crystal  case  functional  remark  result
amorphous 1:4:1 indium-gallium-zinc oxide  Ga atom (bonded to 4 O; 3.31 Å from the defect) at an O vacancy (charge +2; the missing O was bonded to 3 Ga; nearest metals Ga at 1.6 Å, Ga at 2.3 Å, Ga at 3.0 Å, Ga at 3.2 Å and Ga at 3.3 Å)  LAK on r2SCAN geometries  such values missed their lab check; a learned potential made the glass; includes a lasting rearrangement of the glass  C_Q(⁷¹Ga) 24.0 MHz
amorphous ternary oxide containing indium and gallium in a mole ratio of 1 to 1  Ga atom (bonded to 4 O; 3.87 Å from the defect) at interstitial H (charge -1; as H on metal; nearest metals Ga at 1.8 Å, In at 1.9 Å, In at 3.0 Å, In at 3.6 Å and In at 3.7 Å)  LAK on r2SCAN geometries  such values missed their lab check; a learned potential made the glass; usually not the lowest form at this charge; includes a lasting rearrangement of the glass  C_Q(⁷¹Ga) 25.5 MHz
amorphous ternary oxide containing gallium and zinc in a mole ratio of 1 to 1  Ga atom (with a share of the trapped electrons; neighbours O at 1.89, 1.92 and 1.96 Å; nearest metal Ga at 2.63 Å; 1.49 Å from the defect) at an O vacancy (charge 0; the missing O was bonded to 2 Ga and 1 Zn; nearest metals Ga at 1.5 Å, Ga at 1.6 Å, Zn at 2.3 Å, Zn at 3.3 Å and Ga at 3.6 Å)  r²SCAN  such values missed their lab check; a learned potential made the glass  C_Q(⁷¹Ga) -20.7 MHz; electric field gradient asymmetry parameter 0.67
amorphous Ga₂O₃  Ga atom (bonded to 4 O; 3.86 Å from the defect) at an O vacancy (charge 0; the missing O was bonded to 3 Ga; nearest metals Ga at 1.4 Å, Ga at 1.5 Å, Ga at 2.3 Å, Ga at 3.3 Å and Ga at 3.3 Å)  r²SCAN  such values missed their lab check; a learned potential made the glass  C_Q(⁷¹Ga) -19.9 MHz; electric field gradient asymmetry parameter 0.14